First-principles data

PBE0-D3(BJ) on r2SCAN+rVV10 geometries gives one CO2 molecule in hydrogenated amorphous silicon carbonitride (SiCN:H) with 39% H (modelled as Si36N22C28H54) (at one cell's lowest site, centred 1.87 Å from the nearest atom of the undisturbed glass, closest contact O to H 2.57 Å) (remark: not checked against measurements; the glass is a bond-switching model; for the intact gas, which may also react with the glass) an E_sol (vs. free gas, < 0 if bound) of -0.31 eV.

optB86b-vdW on r2SCAN geometries gives an Al interstitial in niobium(IV) carbide in #225 (remark: not checked against measurements) an E_sol(Al) vs. bulk Al of 6.81 eV.

HSE06 on r2SCAN geometries gives Ru_i in a-SiCN:H ([H] = 21 at.%) (charge q = +4, EF − E_VBM = Eg/2, mean of the per-cell minimum-energy sites) (remark: not checked against measurements; the glass is a bond-switching model; an electronic state is unsure; the guest binds to a flaw of the glass in some cells; the glass settled further in some cells; charge or spin leaves the guest in some cells) a solution energy relative to an isolated Ru atom of 2.29 eV.

PBEsol on rescaled r2SCAN geometries predicts that I bound to the Sc vacancy in scandium trialuminide in #221 (I with 3 Sc and 9 Al neighbors, one Al leaving its site to form the antisite Al_Sc, incl. vacancy formation, μ_I from I2(g), μ_Sc from pure Sc) (remark: not checked against measurements) has a solution energy without ZPE correction of 4.82 eV and a zero-point-corrected dissolution energy (zero-point term from r²SCAN) of 4.83 eV.

RPBE on r2SCAN geometries gives an Al-for-B substitution in tantalum diboride in #191 (remark: not checked against measurements) an Al impurity formation energy, referenced to bulk Al and bulk B of 3.94 eV.

PBEsol on r2SCAN geometries gives a Li-for-W substitution in tungsten disilicide in #139 (element-rich limits at μi = μi(pure element) or where a vacancy formation energy reaches zero, other compounds neglected) (remark: not checked against measurements; may not be converged with the cell's size) an E_sol(Li), W-rich, μ_Li = E_bulk(Li) of 2.16 eV and an E_sol(Li), Si-rich, μ_Li = E_bulk(Li) of 0.82 eV.

rev-vdW-DF2 on r2SCAN+rVV10 geometries predicts that one Ar atom in amorphous SiOₓ with x = 1.75 (modelled as Si40O70) (at one cell's lowest site, centred 3.2 Å from the nearest atom of the undisturbed glass, closest contact Ar to O 3.25 Å) (remark: not checked against measurements; the glass is a bond-switching model) has an E_sol (vs. free gas, < 0 if bound) of -0.25 eV.

RPBE on rescaled r2SCAN geometries predicts that P trapped at a vacancy of Ni in NiAl in Pm-3m (P next to 8 Al and 6 Ni, including the vacancy's formation, P taken from PH3 with release of H2, removed Ni referred to the pure element) (remark: not checked against measurements) has a solution energy without ZPE correction of 2.19 eV and a zero-point-corrected dissolution energy (zero-point term from r²SCAN) of 2.00 eV.

RPBE on r2SCAN geometries gives Be_i in amorphous TaN (starting positions at the largest voids, after relaxation, mean over sites) (remark: not checked against measurements; a learned potential made the glass) an incorporation energy with respect to bulk Be of -0.26 eV.

PBEsol on r2SCAN geometries predicts that an Ag-for-Ti substitution in titanium disilicide in #70 (element-rich limits at μi = μi(pure element) or where a vacancy formation energy reaches zero, other compounds neglected) (remark: not checked against measurements) has an E_sol(Ag), Ti-rich, μ_Ag = E_bulk(Ag) of 3.42 eV and an E_sol(Ag), Si-rich, μ_Ag = E_bulk(Ag) of 1.41 eV.

optB86b-vdW on r2SCAN geometries gives Zn on C's site in TiC in Fm-3m (remark: not checked against measurements) a defect formation energy of dissolved Zn, carbon chemical potential from diamond, Zn from its bulk of 3.36 eV.

PBEsol on r2SCAN geometries gives Sr_i in amorphous Al₂O₃ (defect charge 0, energetically preferred site of each cell, arithmetic mean over cells) (remark: not checked against measurements; a learned potential made the glass; charge or spin leaves the guest in some cells; the glass settled further in some cells; this method may prefer other sites) an incorporation energy with respect to bulk Sr of 0.06 eV and a solution energy relative to an isolated Sr atom of -1.75 eV.

r2SCAN meta-GGA predicts that Cl bound to the Ni vacancy in nickel monosilicide in #62 (Cl with 5 Ni and 1 Si neighbors, one Si leaving its site to form the antisite Si_Ni, incl. vacancy formation, μ_Cl from Cl₂(g), μ_Ni from pure Ni) (remark: not checked against measurements) has a solution energy without ZPE correction of 4.67 eV and a zero-point-corrected energy of solution ΔE_sol of 4.70 eV.

PBE0-D3(BJ) on r2SCAN+rVV10 geometries gives one Ar atom in SiO₂ glass with six Si atoms per OH group (represented by Si₃₆O₇₅H₆) (most favorable site in one cell, center to nearest glass atom 3.29 Å before insertion, shortest contact after insertion 3.30 Å for Ar–O) (remark: not checked against measurements; the glass is a bond-switching model) an E_sol (vs. free gas, < 0 if bound) of -0.23 eV.

PBE0-D3(BJ) on r2SCAN+rVV10 geometries predicts that one Ar atom in organosilicate glass (SiCOH) with two methyl groups to three Si (modelled as Si27C18O45H54) (at one cell's lowest site, centred 3.14 Å from the nearest atom of the undisturbed glass, closest contact Ar to H 3.19 Å) (remark: not checked against measurements; the glass is a bond-switching model) has an E_sol (vs. free gas, < 0 if bound) of -0.20 eV.

r2SCAN+rVV10 on rescaled r2SCAN geometries gives H bound to the Ru vacancy in RuTi in #221 (H coordinated by 1 Ru and 4 Ti, vacancy formation energy included, H referenced to H₂ gas and removed Ru to elemental Ru) (remark: not checked against measurements) a solution energy without ZPE correction of 2.47 eV and a zero-point-corrected dissolution energy (zero-point term from r²SCAN) of 2.53 eV.

HSE06 on r2SCAN geometries predicts that an extra Sb atom in porous OSG (SiCOH) with CH3:Si = 2:3 (charge q = -1, EF − E_VBM = Eg/2, mean of the per-cell minimum-energy sites) (remark: not checked against measurements; the glass is a bond-switching model) has a solution energy relative to an isolated Sb atom of 1.62 eV.

PBEsol on r2SCAN geometries gives an In-for-Al substitution in copper dialuminide in #140 (element-rich limits at μi = μi(pure element) or where a vacancy formation energy reaches zero, other compounds neglected) (remark: not checked against measurements) an E_sol(In), Cu-rich, μ_In = E_bulk(In) of 0.34 eV and an E_sol(In), Al-rich, μ_In = E_bulk(In) of 0.60 eV.

RPBE on r2SCAN geometries predicts that a Mo-for-Si substitution in cobalt disilicide in #225 (remark: not checked against measurements) has a Mo impurity formation energy, referenced to bulk Mo and bulk Si of 0.61 eV.

r2SCAN meta-GGA gives a N interstitial in aluminum in #225 (lowest-energy site, N coordinated by 4 Al, N from NH₃ with H₂ released) (remark: this method missed its lab check on heats of solution) a solution energy without ZPE correction of 0.17 eV and a zero-point-corrected energy of solution ΔE_sol of -0.24 eV.

RPBE on r2SCAN geometries predicts that a Mn-for-N substitution in TiAlN₂ in #141 (chemically ordered alloy) (remark: not checked against measurements) has a defect formation energy of dissolved Mn, chemical potentials set by bulk Mn and N₂ of 7.65 eV.

rev-vdW-DF2 on r2SCAN+rVV10 geometries predicts that one H2O molecule in amorphous InGaZnO4 (at one cell's lowest site, centred 2.09 Å from the nearest atom of the undisturbed glass, closest contact H to O 1.45 Å) (remark: not checked against measurements; a learned potential made the glass; for the intact gas, which may also react with the glass) has an E_sol (vs. free gas, < 0 if bound) of -0.50 eV.

r2SCAN on rescaled RPBE geometries predicts that N trapped at a vacancy in Co in Fm-3m (ferromagnetic, N next to 5 Co, including the vacancy's formation, N taken from NH3 with release of H2) (remark: not checked against measurements; this functional tends to overestimate metals' moments) has a solution energy without ZPE correction of 3.22 eV and an E_sol incl. RPBE ZPE of 2.80 eV.

PBEsol on r2SCAN geometries predicts that an extra Mo atom in hydrogenated amorphous silicon carbonitride (SiCN:H) with 39% H (charge +1, Fermi level at mid-gap, mean over cells' lowest sites) (remark: not checked against measurements; the glass is a bond-switching model; the glass settled further in some cells; this method may prefer other sites) has an incorporation energy with respect to bulk Mo of 3.59 eV and a solution energy relative to an isolated Mo atom of -3.53 eV.